Calculated properties

According to DFT (r2SCAN), monoclinic LaAu2Al3 (C2/m) has a V/N of 20.0 Å³/atom.
According to DFT (r2SCAN), TiPd2Be (P4/mmm) (remark: the magnetic order is undecided) has a magnetic moment of 0.00 μB/atom.